DFT results

Q: What does PET-OMat-S (machine-learned potential) give for CdHgZn₂Te₄ (Pm) (+2.4% biaxial strain in the (001) plane, other dimensions held)?
A: The E_strain is 9.877 meV/atom and the ⟨σ_∥⟩ (tension positive) is 1.888 GPa.

Task: estimate the r2SCAN result for Cu₂CdHfSe₄ (I-42m) (+1% uniaxial strain along [001]).
Answer: E_strain 0.251 meV/atom and uniaxial stress (+ tensile, − compressive) 0.355 GPa

Q: What does r2SCAN give for K₂HgSiTe₄ (I-42m) (+1.5% uniaxial strain along [001])?
A: The E_strain is 1.169 meV/atom and the uniaxial stress (+ tensile, − compressive) is 0.766 GPa.

Task: estimate the r2SCAN result for C14 YOs₂ (+2.4% biaxial strain in the (0001) plane) (remark: doubtful).
Answer: E_strain 14.22 meV/atom

Task: estimate the GFN1-xTB (tight binding) result for anatase TiO₂ (I4₁/amd) (+2% biaxial strain in the (001) plane, other dimensions held).
Answer: E_strain 8.599 meV/atom and ⟨σ_∥⟩ (tension positive) 6.357 GPa

Task: estimate the PBEsol result for In5Ga2AlN8 (P3m1) (+1.12% shear strain between [1-100] and [11-20]).
Answer: E_strain 0.351 meV/atom and shearing stress 0.741 GPa

Task: estimate the PET-OMat-S (machine-learned potential) result for ordered Zr₀.₇₅Ti₀.₂₅Se₂ (Cmmm) (+1.5% uniaxial strain along [010]).
Answer: E_strain 2.054 meV/atom and uniaxial stress (+ tensile, − compressive) 1.686 GPa

Task: estimate the PET-OMat-S (machine-learned potential) result for NiAuSn8 (C222) (-3% biaxial strain in the (001) plane).
Answer: E_strain 13.69 meV/atom and ⟨σ_∥⟩ (tension positive) -3.072 GPa

Q: What does PET-OMat-S+D3(BJ) (machine-learned potential) give for montroydite (HgO) (Pnma) (+1.5% uniaxial strain along [100])?
A: The E_strain is 0.998 meV/atom and the uniaxial stress (+ tensile, − compressive) is 1.249 GPa.

Q: What does LDA give for Zr₂N₂O (I4/mmm) (+3% biaxial strain in the (100) plane)?
A: The E_strain is 18.37 meV/atom and the ⟨σ_∥⟩ (tension positive) is 5.994 GPa.

Q: What does r2SCAN give for Hf3CdC2 (P63/mmc) (+2.4% biaxial strain in the (11-20) plane) (remark: doubtful)?
A: The E_strain is 17.10 meV/atom.

Q: What does CHGNet 0.3.0 (machine-learned potential) give for Sc₆Ru₄FeCo (P4/mmm) (+3% uniaxial strain along [100], other dimensions held)?
A: The E_strain is 6.141 meV/atom and the uniaxial stress (+ tensile, − compressive) is 3.842 GPa.

Task: estimate the r2SCAN result for Ba₃Ag₂Sb₄ (C2/m) (+4.5% shear strain between [001] and [010]).
Answer: E_strain 2.721 meV/atom and shearing stress 0.572 GPa

Q: What does PET-OMat-S (machine-learned potential) give for Li₁₀Zn₄O₉ (P4₂/nmc) (+1% biaxial strain in the (001) plane)?
A: The E_strain is 1.114 meV/atom and the ⟨σ_∥⟩ (tension positive) is 1.798 GPa.

Task: estimate the MACE-MPA-0 (machine-learned potential) result for La2Ni4ZnGa3 (P-4m2) (+1.2% uniaxial strain along [110]).
Answer: E_strain 0.179 meV/atom and uniaxial stress (+ tensile, − compressive) 0.270 GPa

Q: What does r2SCAN give for PdNi₃Au₃In₃ (P3m1) (-2.4% biaxial strain in the (0001) plane, other dimensions held) (remark: doubtful)?
A: The E_strain is 19.75 meV/atom.

Task: estimate the PET-OMAD-S (machine-learned potential) result for YScO3 (Pnma) (-3% uniaxial strain along [001]).
Answer: E_strain 7.189 meV/atom and uniaxial stress (+ tensile, − compressive) -6.289 GPa

Task: estimate the CHGNet 0.3.0 (machine-learned potential) result for SrCuSeF (P4/nmm) (+0.75% biaxial strain in the (001) plane).
Answer: E_strain 0.408 meV/atom and ⟨σ_∥⟩ (tension positive) 0.453 GPa

Q: What does PET-OMat-S (machine-learned potential) give for stannite Cu₂ZnSiTe₄ (I-42m) (-1.5% biaxial strain in the (110) plane)?
A: The E_strain is 3.611 meV/atom and the ⟨σ_∥⟩ (tension positive) is -1.446 GPa.

Task: estimate the PBEsol result for Ba₄Hf₃O₁₀ (I4/mmm) (-2% uniaxial strain along [001]).
Answer: E_strain 4.868 meV/atom and uniaxial stress (+ tensile, − compressive) -5.081 GPa

Task: estimate the PBEsol result for zircon-type LuVO₄ (+0.5% uniaxial strain along [110]).
Answer: E_strain 0.064 meV/atom and uniaxial stress (+ tensile, − compressive) 0.366 GPa

Q: What does PET-OMAD-S (machine-learned potential) give for Ag12CuIn3 (P4/mmm) (-2.4% uniaxial strain along [110])?
A: The E_strain is 2.762 meV/atom and the uniaxial stress (+ tensile, − compressive) is -2.275 GPa.

Task: estimate the PET-OMat-S (machine-learned potential) result for TiNi2Ga (P4/mmm) (+1.6% biaxial strain in the (001) plane).
Answer: E_strain 2.879 meV/atom and ⟨σ_∥⟩ (tension positive) 2.229 GPa

Q: What does MACE-MPA-0 (machine-learned potential) give for Ca₂TeF₂ (P-3m1) (-1% biaxial strain in the (11-20) plane)?
A: The E_strain is 1.219 meV/atom and the ⟨σ_∥⟩ (tension positive) is -0.936 GPa.